First-principles data

Formula  Symmetry  Method  Magnetic moment [μB/atom]
TiCoB  Pmma  DFT (r2SCAN)  0.00